DFT results

[r²SCAN] CHf₆N₅ (P3̄m1), uniaxial [11̄00] strain of +1%, laterally clamped: density of states within about 0.4 eV of the Fermi level = 0.266 states/eV per atom, energy relative to the unstrained cell = 1.638 meV/atom, uniaxial stress, positive in tension = 4.838 GPa
[MACE-MPA-0 (machine-learned potential)] CuTaS3 (Pnma), +1.5% biaxial strain in the (001) plane: energy relative to the unstrained cell = 2.731 meV/atom, mean in-plane stress, positive in tension = 1.423 GPa
[r²SCAN] HfSSe, atomically thin sheet (remark: doubtful): electron affinity = 4.91 eV
[WC] HfSiC2 (P63mc): theoretical smallest direct gap = 1.022 eV
[optB88-vdW] Al₂AsSb (R3m), [112̄0] axis strained uniaxially by +2%: theoretical band gap = 0.31 eV
[rev-vdW-DF2] O₃SrZr (Pm3̄m), P = 20 GPa: hole mass (harmonic mean over directions) = 1.140 m_e
[PET-OMat-S (machine-learned potential)] alpha-O₄TeV (P2₁/c), [100] axis strained uniaxially by +1.5%: energy relative to the unstrained cell = 0.756 meV/atom, uniaxial stress, positive in tension = 1.206 GPa
[SCAN] rock-salt GeSe (Fm-3m) (remark: doubtful: it includes the strain energy of another functional's geometry): formation energy = -0.17 eV per atom; vs experimental value: GeSe (Pnma): formation enthalpy = -50.3 kJ/mol, or -0.26066 eV/atom (298.15 K)
[PBE0@PBE] Al4Te2SeS (P3m1), -0.8% biaxial strain in the (0001) plane: theoretical band gap = 2.16 eV
[GGA-PBEsol] Sn3SiGe4 (Cm), -2.25% uniaxial strain along [010]: density of states within about 0.2 eV of the Fermi level = 0.129 states/eV per atom, energy relative to the unstrained cell = 3.162 meV/atom, uniaxial stress, positive in tension = -1.592 GPa
[SevenNet-l3i5 (machine-learned potential)] Ge₃Pb (P3m1): shear modulus (Hill average) = 13.64 GPa, Young's modulus (Hill average) = 37.52 GPa, elastic constant C11 = 65.60 GPa, elastic constant C12 = 38.20 GPa, elastic constant C13 = 41.68 GPa, elastic constant C33 = 80.71 GPa
[PET-MAD-S 1.6 (machine-learned potential)] MgPbS2 (R3m): volume = 28.3 Å³ per atom
[PBE+D3] InGaS2 (P-3m1): electron effective mass = 0.16 electron masses
[GGA-PBEsol] Se₈Sn₃Zr (R3̄m), lattice fixed to that of ZrSn₃S₈: shear modulus (Hill average) = 21.11 GPa, Young's modulus (Hill average) = 56.45 GPa, elastic constant C11 = 90.70 GPa, elastic constant C12 = 43.51 GPa, elastic constant C13 = 42.44 GPa, elastic constant C33 = 81.85 GPa
[LDA] MgZnO2 (R-3m): volume = 9.2 Å³ per atom
[LDA] HgMg₂S₂Se (Cm): lowest optical phonon at the zone centre (negative if imaginary) = 41.61 cm⁻¹, mean electronic relative permittivity = 5.794, long-wavelength refractive index (mean over directions) = 2.407